First-principles data

compound & space group & system & theory & computed Eg [eV] \\
\hline
GaBr2I & C2/m, monoclinic & at 2 GPa & HSE06+D3(BJ) & 3.76 \\
V3NiN & Pm-3m, cubic & on the lattice of V3PtN & hybrid DFT (HSE06) & 0.00 \\